{"formula": "β-Ga2O3", "case": "palladium interstitial defect", "xc": "r2SCAN with HSE06 band edges", "remark": "a lower state may be missing", "zero phonon line (electron capture at charge +2) [eV]": 2.12, "relaxation energy (electron capture at charge +2) [eV]": 1.67, "mean phonon energy (electron capture at charge +2) [meV]": 39, "lower bound on the Huang Rhys factor (electron capture at charge +2)": 42.7, "classical barrier to nonradiative capture (electron capture at charge +2) [eV]": 0.03}
{"formula": "Si", "case": "substitutional nitrogen", "xc": "HSE06 hybrid DFT", "remark": "this method missed its lab check on levels", "zero phonon line (electron capture at charge +1) [eV]": 0.76, "relaxation energy (electron capture at charge +1) [eV]": 0.28, "mean phonon energy (electron capture at charge +1) [meV]": 21, "lower bound on the Huang Rhys factor (electron capture at charge +1)": 13.7, "classical barrier to nonradiative capture (electron capture at charge +1) [eV]": 0.20, "emission peak if radiative (electron capture at charge +1) [eV]": 0.48}
{"formula": "ScAl7N8", "sg": "Cm", "case": "substitutional hydrogen on the nitrogen site, chemically ordered alloy, 4b position with a first shell of 3 Al and 1 Sc at a mean radius of 1.91 Å", "xc": "HSE06 hybrid DFT", "remark": "a charge may not be stable", "zero phonon line (hole capture at charge +1) [eV]": 2.90, "relaxation energy (hole capture at charge +1) [eV]": 1.22, "mean phonon energy (hole capture at charge +1) [meV]": 73, "lower bound on the Huang Rhys factor (hole capture at charge +1)": 16.7, "classical barrier to nonradiative capture (hole capture at charge +1) [eV]": 0.58, "emission peak if radiative (hole capture at charge +1) [eV]": 1.68}
{"formula": "ZnTe", "case": "substitutional phosphorus on the zinc site", "xc": "HSE06 hybrid DFT", "zero phonon line (electron capture at charge +1) [eV]": 1.18, "relaxation energy (electron capture at charge +1) [eV]": 0.85, "mean phonon energy (electron capture at charge +1) [meV]": 21, "lower bound on the Huang Rhys factor (electron capture at charge +1)": 41.2, "classical barrier to nonradiative capture (electron capture at charge +1) [eV]": 0.03}
{"formula": "cuprite (Cu2O)", "case": "substitutional gallium on the copper site", "xc": "r2SCAN with HSE06 band edges", "zero phonon line (electron capture at charge +1) [eV]": 1.14, "relaxation energy (electron capture at charge +1) [eV]": 0.10, "mean phonon energy (electron capture at charge +1) [meV]": 45, "classical barrier to nonradiative capture (electron capture at charge +1) [eV]": 2.61, "emission width at 300 K (electron capture at charge +1) [eV]": 0.19}
{"formula": "ceria (CeO2)", "case": "substitutional zinc on the cerium site", "xc": "HSE06 hybrid DFT", "remark": "a charge may not be stable", "zero phonon line (electron capture at charge +1) [eV]": 2.17, "relaxation energy (electron capture at charge +1) [eV]": 1.15, "mean phonon energy (electron capture at charge +1) [meV]": 85, "lower bound on the Huang Rhys factor (electron capture at charge +1)": 13.5, "classical barrier to nonradiative capture (electron capture at charge +1) [eV]": 0.23, "emission peak if radiative (electron capture at charge +1) [eV]": 1.02}
{"formula": "tetragonal PbTiO3", "sg": "P4mm", "case": "Ta on Ti's site", "xc": "DD-RSH-CAM", "remark": "this method missed its lab check on levels", "zero phonon line (hole capture at charge 0) [eV]": 2.79, "relaxation energy (hole capture at charge 0) [eV]": 0.93, "mean phonon energy (hole capture at charge 0) [meV]": 79, "lower bound on the Huang Rhys factor (hole capture at charge 0)": 11.8, "classical barrier to nonradiative capture (hole capture at charge 0) [eV]": 0.93, "emission peak if radiative (hole capture at charge 0) [eV]": 1.86}
{"formula": "MgO", "case": "substitutional hafnium on the magnesium site", "xc": "r2SCAN with HSE06 band edges", "zero phonon line (hole capture at charge +1) [eV]": 5.66, "relaxation energy (hole capture at charge +1) [eV]": 1.28, "mean phonon energy (hole capture at charge +1) [meV]": 80, "lower bound on the Huang Rhys factor (hole capture at charge +1)": 16.0, "classical barrier to nonradiative capture (hole capture at charge +1) [eV]": 3.74, "emission width at 300 K (hole capture at charge +1) [eV]": 0.79}